Computed values

At the PBE+U level, AgAuCrO3 (space group C2/c, monoclinic) shows a net spin moment of 0.36 Bohr magnetons per atom. According to LDA, HNi2 (space group R-3m, rhombohedral) (-1% uniaxial strain along [0001]) has a net spin moment of 0.12 Bohr magnetons per atom. According to PBEsol, Co2Ni2PdPt (space group P3m1, trigonal) (-1.6% uniaxial strain along [0001]) has a net spin moment of 0.92 Bohr magnetons per atom. At the PBE level, CaMnAsBi (space group I4/mmm) (+4.5% biaxial strain in the (001) plane) shows a net spin moment of 0.00 Bohr magnetons per atom.